First-principles data

At the DFT-r2SCAN level, LaVO4 (I41/a) shows a vib. free energy (50 K) of 68 meV per atom, a vib. free energy (100 K) of 66 meV per atom, a vib. free energy (200 K) of 56 meV per atom, a vib. free energy (298 K) of 38 meV per atom, a vib. free energy (600 K) of -53 meV per atom and a vib. free energy (1000 K) of -227 meV per atom.
At the DFT-r2SCAN level, cubanite (CuFe2S3) (Pnma) (at 300 K) shows a median mean free path of heat carriers of 110 nm, a median group velocity vg of the heat carriers of 2.3 km/s and a τ_median of heat-conducting phonons of 41 ps.
According to HSE06 with spin–orbit coupling, positive charge carriers (holes) in trigonal ZnLa6Ge2S14 (P3, no. 143) has a Seebeck coefficient (1e+18 cm⁻³ doping, 600 K) of 639 μV/K, a Seebeck coefficient (1e+19 cm⁻³ doping, 600 K) of 442 μV/K, a Seebeck coefficient (1e+20 cm⁻³ doping, 600 K) of 256 μV/K and a Seebeck coefficient (1e+21 cm⁻³ doping, 600 K) of 118 μV/K.
According to DFT-r2SCAN, tetragonal MnPt (platinum manganese) (P4/mmm, no. 123) has a combined compliance S11 + S12 (0 K) of 4.46 1/TPa, an elastic compliance S13 at 0 K of -2.37 1/TPa and an elastic compliance S33 at 0 K of 6.23 1/TPa.
According to r2SCAN with spin–orbit coupling, 2H delafossite silver indium oxide (remark: The undoped crystal's own electrons and holes change the coefficient by 10 μV/K or more up to 10¹⁸ per cm³ at 600 K and up to 10¹⁹ at 900 K, and the second set's often at heavier doping and lower temperature too. Those values, of which some even have their sign reversed, hang on the gap, and on giving electrons and holes the same relaxation time. r2SCAN usually makes a gap too narrow. HSE06 gives these bands a gap of 1.64 eV) has a Seebeck coefficient α at 600 K without doping of -370 μV/K and a Seebeck coefficient α at 900 K without doping of -231 μV/K.
At the r2SCAN with spin–orbit coupling level, positive charge carriers (holes) in tetragonal Cu2ZnSiSe4 (copper zinc silicon selenide) (I-42m, no. 121) (remark: The undoped crystal's own electrons and holes change the coefficient by 10 μV/K or more up to 10¹⁸ per cm³ at 900 K, and the second set's often at heavier doping and lower temperature too. Those values hang on the gap, and on giving electrons and holes the same relaxation time. r2SCAN usually makes a gap too narrow. HSE06 gives these bands a gap of 1.50 eV) shows a maximum power factor divided by relaxation time at 300 K of 14 ×10¹⁰ W/(m K² s), a maximum power factor divided by relaxation time at 600 K of 46 ×10¹⁰ W/(m K² s) and a maximum power factor divided by relaxation time at 900 K of 73 ×10¹⁰ W/(m K² s).
At the DFT-r2SCAN level, MAX-phase niobium gallium carbide shows an energy below which phonons contribute half of the electrical resistivity at 77 K of 15 meV.
According to r2SCAN and HSE06, monoclinic Ag2As2O7 (C2/m, no. 12) (remark: has imaginary modes) has a high-frequency dielectric constant ε∞ of 4.90, an index of refraction of 2.21, a birefringence magnitude of 0.764, a R (below Eg) of 0.143, an electronic dipole polarizability of 20.7 Å³ per formula unit and a frequency of the highest polar LO mode of 983 cm^-1.
At the r2SCAN+rVV10 level, tetragonal ordered Hg0.5Zn0.5Se (I-42d, no. 122) shows a vib. free energy (50 K) of 22 meV per atom, a vib. free energy (100 K) of 14 meV per atom, a vib. free energy (200 K) of -14 meV per atom, a vib. free energy (298 K) of -53 meV per atom, a vib. free energy (600 K) of -218 meV per atom and a vib. free energy (1000 K) of -496 meV per atom.
According to HSE06 with spin–orbit coupling, electrons in vacancy-ordered double perovskite Cs2TeBr6 (Fm-3m) has a Seebeck coefficient (1e+18 cm⁻³ doping, 300 K) of -507 μV/K, a Seebeck coefficient (1e+19 cm⁻³ doping, 300 K) of -311 μV/K, a Seebeck coefficient (1e+20 cm⁻³ doping, 300 K) of -135 μV/K and a Seebeck coefficient (1e+21 cm⁻³ doping, 300 K) of -34 μV/K.
According to DFT-r2SCAN, the Ba 3d core level of palmierite-type Ba3Nb2O8 (R-3m) (reference: barium, in space group 229) has a binding energy with respect to the top of the valence band of 777.83 eV, a binding energy shift ΔEB of -2.67 eV, an initial-state shift of -4.72 eV and a final-state contribution to the core-level shift of 2.05 eV.
According to HSE06 with spin–orbit coupling, positive charge carriers (holes) in trigonal CaBa3Ge2O8 (P-3m1, no. 164) (remark: The holes are so heavy that they may hop rather than move in bands, which the calculation assumes) has a Seebeck coefficient (1e+18 cm⁻³ doping, 900 K) of 910 μV/K, a Seebeck coefficient (1e+19 cm⁻³ doping, 900 K) of 711 μV/K, a Seebeck coefficient (1e+20 cm⁻³ doping, 900 K) of 513 μV/K and a Seebeck coefficient (1e+21 cm⁻³ doping, 900 K) of 318 μV/K.
At the HSE06 with spin–orbit coupling level, SrP2 (P21/c) shows a Seebeck coefficient α at 900 K without doping of -198 μV/K.
At the DFT-r2SCAN level, orthorhombic SnCrAuS3 (Cmcm, no. 63) (remark: without LO-TO splitting) shows a maximum zone-center phonon frequency (no LO-TO splitting) of 365 cm^-1.
At the DFT-r2SCAN level, trigonal PtLaSbO6 (P312, no. 149) shows a percent change in lattice parameter a per 1% change in volume of 0.21 and a percentage lattice strain Δc/c at 1% volume dilatation of 0.58.
According to r2SCAN+U, monoclinic VNaO2 (C2/m, no. 12) has a root-mean-square displacement of Na along one axis at 0 K of 0.057 Å, a root-mean-square displacement of V along one axis at 0 K of 0.038 Å and a root-mean-square displacement of O along one axis at 0 K of 0.053 Å.